Calculations on Y3Cu2Ga (P-3m1) with r2SCAN meta-GGA yield an enthalpy of formation of -0.37 eV per atom.
Calculations on Cs₂Rb₂BeSb₂ (R3̄m, no. 166) with r2SCAN+rVV10 yield a shortest Be–Sb distance of 2.27 Å, a shortest Rb–Sb distance of 3.62 Å and a shortest Cs–Be distance of 3.75 Å.
With r2SCAN meta-GGA, we obtain for Li₃AgHg (C2/c, no. 15) an imaginary dielectric function ε2 (interband only) at 3 eV of 4.4 and an imaginary dielectric function ε2 (interband only) at 5 eV of 1.9.
Calculations on Rb₂LiDyBr₆ (Fm3̄m, no. 225) with r2SCAN+rVV10 yield a valence-band separation Ev1 − Ev2 of 0.00 eV.
Calculations on ramsdellite MnO₂ with r2SCAN+U yield a K/G of 1.77, a longitudinal sound velocity of 7.33 km s⁻¹, a transverse wave speed cT of 4.16 km s⁻¹, a mean acoustic wave velocity of 4.62 km s⁻¹, a Debye temperature (ΘD) of 640 K and a minimum lattice thermal conductivity of 1.9 W m-1 K-1.
Calculations on LuPuO₄ (P4/mmm, no. 123) with r2SCAN+U yield a depth of the other spin channel's band edge below the valence band maximum of 0.07 eV and a CBM offset between the two spin channels of 1.29 eV.
Calculations on Fe5Co3 (Cmmm) with r2SCAN meta-GGA yield an avg. Bader vol. (Fe) of 11.1 Å3 and an avg. Bader vol. (Co) of 11.9 Å3.
Calculations on Pd₅GaSe (P4/mmm, no. 123) with r2SCAN meta-GGA yield an average volume per atom of 15.8 A^3/atom.